Calculated properties

[PBEsol on rescaled r2SCAN geometries] orthorhombic Mo2C in Pbcn, H bound to the C vacancy, H coordinated by 6 Mo, vacancy formation energy included, H referenced to H2 gas and removed C to elemental C (remark: not checked against measurements): dissolution energy neglecting zero-point vibrations = 0.41 eV, impurity solution energy after r2SCAN zero-point correction = 0.45 eV
[PBEsol + defect scattering theory] cubic Al in Fm-3m, H_i: residual resistivity increase per at.% of defects, dilute limit = 0.677 μΩ cm per at.%
[B2GP-PLYP-D3(BJ)//ωB97X-D3(BJ)] gaseous GeFI3, name: fluorotriiodogermane (remark: not checked against measurements): adiabatic ionization energy (AIE) = 9.43 eV, adiabatic electron affinity (AEA) = 2.45 eV
[HSE06] monoclinic InGaZnO4 in P2/m, V_Zn–Si_Ga pair, Ga and Zn ordered in rows, charge 0, spin 1/2, about C1 symmetry, nucleus: In with 6 O at 2.10 to 2.28 Å, 4.59 Å from the atom with the most spin (remark: this charge is never the stable one): indium-115 quadrupole coupling constant eQV_zz/h = 227 MHz, asymmetry parameter of the electric-field-gradient (EFG) tensor = 0.71, N↑ − N↓ in the atom's Voronoi cell = 0.000 electrons
[RPBE//rev-vdW-DF2] rhombohedral VF3 in R-3c (remark: not checked against measurements; open d shells are described poorly without a U): Gibbs energy of formation, harmonic approximation, 200 °C, F2 pressure 1 bar, from solid V = -2.463 eV atom⁻¹, Gibbs energy of formation, harmonic approximation, 300 °C, F2 pressure 1 bar, from solid V = -2.401 eV atom⁻¹, Gibbs energy of formation, harmonic approximation, 400 °C, F2 pressure 1 bar, from solid V = -2.340 eV atom⁻¹
[LDA] wurtzite-type AlN with magnesium substituted on 8.33% and hafnium on 8.33% of the cation sites, (0001) film, equibiaxial strain -1%, one SQS realization (Al40Mg4Hf4N48), single polarization domain (remark: the same calculation in r2SCAN+rVV10 missed its lab check): effective thin-film piezoelectric coefficient d33,f (substrate-clamped, along the surface normal) = 5.74 pm/V
[HSE06] 4H-SiC in P6_3mc, O_C–N_C pair, lowest-energy structure taken separately for each charge (remark: not checked against measurements): lowest principal value of the defect elastic dipole, q = -1, Fermi energy at the valence-band maximum (expansion positive) = -3.1 eV, elastic dipole tensor, middle principal component, q = -1, EF at VBM, positive if the defect expands the lattice = 6.9 eV, P_max(q = -1, EF = E_VBM), largest eigenvalue of the elastic dipole tensor (positive = expansion) = 17.0 eV
[scalar-relativistic r2SCAN] two-atom system of uncharged Mo and Rh in free space, lab energies for Mo on stationary Rh, classical scattering off the repulsive wall of the lowest electronic state found (remark: not checked against measurements): nuclear stopping cross section per target atom at a projectile energy of 193 eV = 430 eV Å², nuclear stopping cross section per target atom at a projectile energy of 580 eV = 869 eV Å², nuclear stopping cross section per target atom at a projectile energy of 1932 eV = 1710 eV Å², nuclear stopping cross section per target atom at a projectile energy of 5797 eV = 2770 eV Å²
[r2SCAN with a full core hole] a-InGaZnO (In:Ga:Zn = 5:1:6), O atom (neighbours Zn at 1.97 Å (which has 4 O), Zn at 2.06 Å (5 O), In at 2.09 Å (6 O)), pristine, quenched model 3, 1 eV broadening, energies calibrated against the measured ZnO peak (remark: such values missed their lab check; a learned potential made the glass): leading-edge position of the O K-edge XAS at σ_abs = 0.25 Mb = 531.32 eV, O K-edge XAS centroid (528–548 eV) = 538.15 eV, energy position of peak 1 of 5 in the O K-edge X-ray absorption near-edge structure = 533.0 eV, photon energy of O K-edge absorption peak 2 of 5 = 535.7 eV, position of the 3rd of 5 oxygen K-edge X-ray absorption peaks = 538.5 eV, 4th peak energy in O K-XANES (of 5 peaks) = 541.7 eV
[PBEsol ΔSCF on r2SCAN+rVV10 geometries] hydroxylated β-Ga2O3(010) surface with 5.8 terminal and 5.8 bridging OH groups per nm², C atom (in C2H5S; bonded to 2 H, C and S) of the adsorbed product of the step OH* + EtSH → SEt* + H2O, 0.73 nm⁻² coverage (remark: not checked against measurements; the product may have lower forms): core-level C 1s binding-energy shift (relative to C bonded to 2 H, C and S in gaseous EtSH) = -1.43 eV
[harmonic transition-state theory on r2SCAN+rVV10//rev-vdW-DF2] c-C5H5(a) → c-[CCHCHCHCH](a) + H(a) on Co(0001) (remark: the same calculation in rev-vdW-DF2 missed its lab check on barriers): log10 k_fwd (s⁻¹) at 200 °C = 0.4, log10 k_fwd (s⁻¹) at 300 °C = 2.7, log10 k_fwd (s⁻¹) at 400 °C = 4.4, base-10 logarithm of the per-site reverse rate constant in s⁻¹ at 300 °C and unit coverages = 7.7
[RPBE] lone Mo adatom on two epitaxial Au monolayers strained to the in-plane lattice of the underlying Ru(0001) (remark: not checked against measurements; the added element's arrangement is assumed): hopping diffusion barrier E_hop along the lowest-barrier direction = 0.759 eV
[RPBE on rescaled r2SCAN geometries] cubic Mo3Al in Pm-3n (remark: not checked against measurements): bulk Sharvin conductance per unit area in the [111] direction at 300 K = 0.502 ×10¹⁵ S/m²
[r2SCAN ΔSCF on r2SCAN+rVV10 geometries] bare (110)-oriented molybdenum surface, C atom (in C2H6In; bonded to 3 H and In) of the adsorbed product of the step InMe3 → InMe2* + Me*, 0.89 nm⁻² coverage (remark: not checked against measurements; the product may have lower forms; a charge-transfer final state, so the main line may lie higher): C 1s core-level shift relative to C bonded to 3 H and In in gas-phase InMe3, with the work function of the adsorbate-free surface added = -1.03 eV, final-state (screening) part of the C 1s shift (relative to C bonded to 3 H and In in gaseous InMe3, after adding the adsorbate-free surface's work function) = -1.97 eV
[ωB97X-D3(BJ)] reactant-side complex (gas-phase ligand exchange, AlF3 + SiH2I2 → AlF2I + SiH2FI), in the singlet electronic state: entropy relative to the separated reactants at 298 K and 1 bar = -149.3 J/(mol K), Hirshfeld charge of the first reactant fragment = -0.31 e
[RPBE] fcc Cu(111) – a-Ti2ON – fcc Cu(111) junction, a-Ti2ON melt-quenched and about 10 Å thick, energy minimum of 3 small configurations, bottom-up stacking, close-packed rows parallel, lead orientations aligned (remark: the same calculation in r2SCAN missed its lab check; a learned potential made the glass): minimum rigid work of separation over all cuts = 2.09 J/m², relaxed W_sep at the weakest rigid cut = 1.22 J/m², rigid work of adhesion of the bottom Cu/Ti2ON interface = 2.09 J/m², rigid W_sep of the interface between Ti2ON and upper Cu = 2.15 J/m²
[HSE06 + transition-state theory with r2SCAN prefactors] H interstitial in amorphous In-Ga-Zn-O (In:Ga:Zn = 3:1:2), 168-atom supercell, sample 4 (remark: a learned potential made the glass; the activation energy is too high, to judge by measurements): Ea of defect diffusion in charge state +1, 100–400 °C = 1.20 eV, log10 of the diffusion pre-exponential factor D0 in cm²/s, charge state +1, 100 to 400 °C = -1.0
[r²SCAN] amorphous In-Ga-Zn oxide (In:Ga:Zn = 1:1:2), O atom (bonded to 1 Ga and 2 Zn; 2.73 Å from the defect) at interstitial H (charge -1; as a hydroxyl; nearest metals Zn at 2.3 Å, Zn at 2.4 Å, In at 2.5 Å, Zn at 2.8 Å and Zn at 3.1 Å) (remark: not checked against measurements; a learned potential made the glass; metals trap two of the electrons, and in HSE06 such forms are almost never as stable as charge +1; without the cell's charged background, about 0.2 eV higher per unit of positive charge; with the core hole its sign may differ): O 1s binding energy shift without final-state effects, relative to the O average in the defect-free film = -0.30 eV, initial-state ΔBE(O 1s) vs. the same atom without the defect = -0.13 eV
[HSE06] rutile GeO2, H_i–V_Ge pair, lowest-energy structure taken separately for each charge (remark: the supercell may bias an open shell's anisotropy; not checked against measurements): lowest principal value of the defect elastic dipole, q = -2, Fermi energy at the valence-band maximum (expansion positive) = 1.1 eV, elastic dipole tensor, middle principal component, q = -2, EF at VBM, positive if the defect expands the lattice = 9.8 eV, P_max(q = -2, EF = E_VBM), largest eigenvalue of the elastic dipole tensor (positive = expansion) = 13.4 eV
[HSE06 on r2SCAN geometries] a-InGaZnO (In:Ga:Zn = 5:1:3), In atom (bonded to 6 O; 3.81 Å from the defect) at interstitial H (charge -1; as H on metal; nearest metals In at 2.0 Å, In at 2.0 Å, Zn at 2.4 Å, Zn at 2.8 Å and In at 3.6 Å) (remark: such values missed their lab check, which had only other elements; a learned potential made the glass; usually not the lowest form at this charge): C_Q (e²qQ/h) of ¹¹⁵In = -140 MHz
[ωB97M-V//ωB97X-D3(BJ)] gas-phase dissociation GeF4(PMe3) → GeF4 + PMe3 (remark: not checked against measurements): bond dissociation energy (BDE) at 0 K = 0.84 eV
[HISS] an O vacancy near the interface of SiO2 on 4H-SiC(11-20), 3.0 Å into the amorphous SiO2 from interface 2, at a site bonded to 2 Si (remark: one site in one model; shallow levels aren't counted): lowest-formation-energy charge state with the Fermi level at the valence band edge of 4H-SiC = 2 e, defect charge state with the Fermi level at the conduction band edge of 4H-SiC = 0.00 e
[ωB97X-D3(BJ)] gaseous Zn(CF3)2⁺, doublet, cation of: bis(trifluoromethyl)zinc: zero-point energy EZP = 0.718 eV
[binary-encounter-Bethe (BEB) theory on Hartree-Fock orbitals with an ωB97M-V threshold] gaseous CrF4, name: chromium tetrafluoride (remark: not checked against measurements; its ionization threshold is unsure; Hartree-Fock's electronic state may differ from DFT's): electron-impact ionization rate constant (Maxwellian EEDF, Te = 2 eV) = 1.2e-17 m³/s, electron-impact ionization rate constant (Maxwellian EEDF, Te = 3 eV) = 1.8e-16 m³/s, electron-impact ionization rate constant (Maxwellian EEDF, Te = 5 eV) = 2.3e-15 m³/s, electron-impact ionization rate constant (Maxwellian EEDF, Te = 10 eV) = 2.1e-14 m³/s